Compound, Symmetry, Case, Method, Remark, Result
bare Ir(111), -, "band of the Ir-C stretch of CH2 bonded to C and Ir (one mode per cell) at the reacting site before the step Et* + H* → C2H6 (earlier: C2H6 dissociates at a bond to H), 1.0 nm² cell", rev-vdW-DF2, such values missed their lab check in r2SCAN+rVV10, harmonic wavenumber 462 cm-1
ZnTe, -, "nearest-neighbor V_Te–N_Te pair, charge +1, Cs symmetry, local vibrational mode: the 2nd highest of 6 found about its light atoms", HSE06 at r2SCAN's lattice, the structure may be metastable in r2SCAN; further local modes may be missing, "harmonic wavenumber (64-site cell, one k-point) 528 cm-1"
β-Si3N4(10-10) with NH2 and NH coverages of 4.5 and 4.5 nm⁻², -, "band of the scissor of NH2 bonded to Si (2 modes per cell) at the reacting site before the step N-H* + SiMe3(NMe2) → N-SiMe3* + HNMe2, supercell cross-section 1.3 nm²", PBEsol, such values missed their lab check in r2SCAN+rVV10, harmonic wavenumber (intensity-weighted mean) 1520 cm-1
alpha-quartz GeO2, P3121, "nearest-neighbor P_Ge–Al_Ge pair, charge 0, C1 symmetry, local vibrational mode: the 11th highest of 12, in a phonon gap", r2SCAN, "its lab check passed, but had no case like this; may lie within the host's longitudinal optical band", harmonic wavenumber 348 cm-1; harmonic wavenumber (¹⁸O in place of ¹⁶O at an O 1.73 Å from the defect's Al) 345 cm-1
clean Si(001)-(2×1) surface, -, "band of the symmetric Si-Cl stretch of Cl bonded to Si (mixed with the Ge-Si stretch of Si bonded to three Cl and Ge; one mode per cell) at the reacting site after the step SiHCl3(g) → SiCl3* + H* (at the two atoms of one dimer (bare Ge and bare Ge)), supercell cross-section 2.4 nm²", r2SCAN+rVV10, the product may have lower forms, harmonic wavenumber 514 cm-1; harmonic wavenumber with D in place of H 514 cm-1
GaN(10-10) surface with each top-layer Ga capped by one NH2 and each top-layer N by one H, -, "band of the scissor of NH2 bonded to Ga (one mode per cell) at the reacting site after the step N-H* + SiMe3(NMe2) → N-SiMe3* + HNMe2, supercell cross-section 1.0 nm²", r2SCAN+rVV10, the product may have lower forms, harmonic wavenumber 1568 cm-1; harmonic wavenumber with D in place of H 1151 cm-1
monoclinic ZrO2, P21/c, "C on O's site next to Ga on Zr's site, charge +2, at a 3-fold site of O, C1 symmetry, local vibrational mode: the 2nd highest of 2, mainly a stretch of O-C", HSE06 at r2SCAN's lattice, "its lab check passed, but had no case like this", harmonic wavenumber 1232 cm-1
low quartz (SiO2), -, "nearest-neighbor S_O–Ga_Si pair, charge +2, C1 symmetry, local vibrational mode: the only one, mainly a stretch of O-S, in a phonon gap", RPBE at r2SCAN's lattice, "its lab check passed, but had no case like this; may lie within the host's longitudinal optical band", harmonic wavenumber 841 cm-1
clean Rh(111), -, "band of the umbrella of CH3 bonded to Al (one mode per cell) at the reacting site after the step AlMe3 → AlMe2* + Me*, supercell cross-section 1.0 nm²", r2SCAN+rVV10, such values missed their lab check in r2SCAN+rVV10; the product may have lower forms, harmonic wavenumber 1192 cm-1; harmonic wavenumber with D in place of H 936 cm-1
4H-SiC(0001) with one Si–H bond at every outermost Si atom, -, "band of the torsion of CH3 bonded to N (mixed with the skeletal bend at Hf bonded to three N and Si; rock of CH3 bonded to N; 4 modes per cell) at the reacting site after the step Si-H* + Hf(NMe2)4 → Si-Hf(NMe2)3* + HNMe2, supercell cross-section 1.0 nm²", PBEsol, the product may have lower forms, harmonic wavenumber (intensity-weighted mean) 330 cm-1
clean Ru(0001), -, "band of the in-plane vibration of H bonded to three Ru (the higher in wavenumber of 2 such; 6 modes per cell) at the reacting site after the step SiH2* → SiH* + H* (earlier: SiH4 dissociates at its bond to H, then the fragment gives H to the face), supercell cross-section 1.0 nm²", PBEsol, "such values missed their lab check in r2SCAN+rVV10; one H had left the Si atom beforehand, which the equation doesn't show; the product may have lower forms", harmonic wavenumber (intensity-weighted mean) 840 cm-1
GaAs, -, "nearest-neighbor Sn_Ga–Be_Ga pair, charge 0, Cs symmetry, local vibrational mode: the 3rd highest of 3", HSE06 at r2SCAN's lattice, -, "harmonic wavenumber (64-site cell, one k-point) 457 cm-1"